First-principles data

With r²SCAN+rVV10 shifted to the HSE06 gap, we obtain for Ca3As2P in P-62m a calculated offset of the absorption onset above the band gap of 1.38 eV, a direct-transition absorption onset at α = 10 × 10⁴ cm⁻¹ of 2.31 eV and an ideal solar cell efficiency η (thickness L = 0.5 μm, direct absorption) of 3.2 %. With r²SCAN shifted to the HSE06 gap + spin-orbit coupling, we obtain for K3YBi2Se6 in C2/m a calculated offset of the absorption onset above the band gap of 0.22 eV, a direct-transition absorption onset at α = 10 × 10⁴ cm⁻¹ of 2.23 eV, a direct optical absorption coefficient α at λ = 589 nm of 0.88 per μm and an ideal solar cell efficiency η (thickness L = 0.5 μm, direct absorption) of 18.8 %.